With HSE, we obtain for an added Cl atom (bonded to 1 Si at 2.07 Å; 1.5 Å into the amorphous SiO2 from the Si0.75Ge0.25/SiO2 interface at the channel's upper face) at a Si dangling bond (backed by two Si and one Ge) with added Cl (charge 0; 0.5 Å into the amorphous SiO2 from the Si0.75Ge0.25/SiO2 interface at the channel's upper face) in a stack of HfO2/SiO2 on Si0.75Ge0.25(001) strained to Si (remark: one small model of the interface; the alloy is an ordered stand-in) an IAO partial charge on Cl in the ground state of -0.28 e.
Calculations on an added Cl atom (bonded to 2 Zn at 2.22 to 2.33 Å and 1 In at 2.61 Å; 0.7 Å into the amorphous InGaZnO4 from the interface) at an O vacancy with added 2 Cl (charge 0; 1.9 Å into the amorphous InGaZnO4 from the interface) in a stack of amorphous SiO2 on amorphous InGaZnO4 (model 2) with HSE (remark: one small model of the interface; includes a wider rearrangement of the stack) yield an IAO partial charge on Cl in the ground state of -0.43 e.